crystal; space group; system; functional; workfunction [eV]
orthorhombic LaRuSi2; Cmcm, #63; (061) facet; DFT (r2SCAN); 3.76
A15 Mo3Ge; -; (210) facet; DFT (r2SCAN); 4.42